According to SevenNet-0 (machine-learned potential), bismuth incorporated on the tin sublattice (BiSn) in Na₃Sn₂F₆Cl (R-3c) (substitution level 1/4) has a ΔE_sub of 0.89 eV.

According to SG4, arsenic incorporated on the silver sublattice (AsAg) in L12 Pt₃Ag (substitution level 1/8) has a ΔE_sub of -0.43 eV.

At the SevenNet-l3i5 (machine-learned potential) level, fluorine incorporated on the oxygen sublattice (FO) (site 3 of 4) in Mg₃Zn₄O₇ (C2) (substitution level 1/14) shows a ΔE_sub of -0.26 eV.

According to HSE06 hybrid DFT, lead incorporated on the indium sublattice (PbIn) in InAl₇As₈ (Pmm2) (substitution level 1/4) (remark: doubtful: it includes the strain energy of another functional's geometry) has a ΔE_sub of 1.87 eV.